compound & symmetry & theory & remark & density of states within about 0.2 eV of the Fermi energy [states/eV per atom] \\
\hline
MgFeCl6 & R-3, no. 148 & DFT-PBEsol & doubtful: the average over energy may be far from the value at the Fermi level itself, and can even change the other way & 0.648 \\